Crystal & Space group & System & Theory & Remark & Result \\
\hline
TiCu$_{2}$ & P6$_{3}$/mmc, No. 194 & (10$\bar{1}$0) face, 4.2 Å thick & PBEsol+DMFT & - & maximum long-time d-shell magnetic moment in the paramagnetic phase 0.680 μB; maximum equal-time d-shell moment 1.786 μB; mass enhancement factor 1.549 \\
LaPtRhGe2 & P4/nmm & - & PBEsol+DMFT & - & maximum long-time d-shell magnetic moment in the paramagnetic phase 0.059 μB; maximum equal-time d-shell moment 1.206 μB; mass enhancement factor 1.041 \\
TiAu$_{3}$Zn$_{2}$ & P4/mmm, No. 123 & - & PBEsol+DMFT & - & maximum long-time d-shell magnetic moment in the paramagnetic phase 0.564 μB; maximum equal-time d-shell moment 1.732 μB \\
HfFe$_{4}$Al & F$\bar{4}$3m, No. 216 & neutral vacant Hf site, supercell of 24 atoms & PBEsol+DMFT & - & maximum long-time d-shell magnetic moment in the paramagnetic phase 1.106 μB; maximum equal-time d-shell moment 2.039 μB \\
tetragonal chromium monoboride & I4$_{1}$/amd, No. 141 & (100) face, 7.2 Å thick & PBEsol+DMFT & - & maximum long-time d-shell magnetic moment in the paramagnetic phase 2.079 μB; maximum equal-time d-shell moment 2.799 μB \\
KMnCl$_{3}$ (potassium manganese chloride) & P2$_{1}$/m, No. 11 & - & PBEsol+DMFT & not the ground state & maximum long-time d-shell magnetic moment in the paramagnetic phase 4.858 μB; maximum equal-time d-shell moment 4.872 μB \\
CoPtNi$_{5}$ & R3m, No. 160 & - & PBEsol+DMFT & - & maximum long-time d-shell magnetic moment in the paramagnetic phase 1.222 μB; maximum equal-time d-shell moment 1.762 μB; mass enhancement factor 2.500 \\
WMo$_{2}$Co$_{2}$ & I4mm, No. 107 & - & PBEsol+DMFT & - & maximum long-time d-shell magnetic moment in the paramagnetic phase 0.667 μB; maximum equal-time d-shell moment 1.771 μB; mass enhancement factor 1.879 \\
Sc$_{2}$NiAl$_{8}$ & P4/mmm, No. 123 & Lu-on-Sc substitution, substituted fraction x = 1/8 & PBEsol+DMFT & - & maximum long-time d-shell magnetic moment in the paramagnetic phase 0.033 μB; maximum equal-time d-shell moment 0.950 μB \\
Co$_{3}$B (tricobalt boride) & I$\bar{4}$2m, No. 121 & - & PBEsol+DMFT & - & maximum long-time d-shell magnetic moment in the paramagnetic phase 0.570 μB; maximum equal-time d-shell moment 1.541 μB; mass enhancement factor 1.861 \\
TlInCuCl$_{2}$Br$_{2}$ & Cmcm, No. 63 & - & PBEsol+DMFT & - & maximum long-time d-shell magnetic moment in the paramagnetic phase 0.002 μB; maximum equal-time d-shell moment 0.150 μB; mass enhancement factor 1.000 \\
Cu2BiO4 & C2/c & - & PBEsol+DMFT & - & maximum long-time d-shell magnetic moment in the paramagnetic phase 0.323 μB; maximum equal-time d-shell moment 0.866 μB \\